KNpGeBr6 [P-31c] by r2SCAN+U -> E_f -1.5 eV per atom
PrMoO4Br [P-1, No. 2] by r2SCAN -> E_f -2.6 eV per atom
AlSn4S6 [Cc] by r2SCAN+rVV10 -> E_f -0.6 eV per atom
Nb6RhZn [I4/mmm, No. 139] by r2SCAN -> E_f -0.1 eV per atom
Ti2Ni5Cu [I4/mmm, No. 139] by r2SCAN -> E_f -0.3 eV per atom
Ca2NpMoO6 [P2_1/c, No. 14] by r2SCAN+U -> E_f -3.1 eV per atom
Y2CoGe2 [C2/m, No. 12] by r2SCAN -> E_f -0.8 eV per atom
MnRuIrAl [F-43m, No. 216] by r2SCAN -> E_f -0.7 eV per atom
ScPd2Cu3 [C2/c] by r2SCAN -> E_f -0.4 eV per atom
SrPd4Si [Pmma] by r2SCAN -> E_f -0.6 eV per atom
BaHoCo4O7 [Cmc2_1, No. 36] by r2SCAN+U -> E_f -2.1 eV per atom
C10H18N2S2 [C2/c, No. 15] by r2SCAN+rVV10 -> E_f -0.1 eV per atom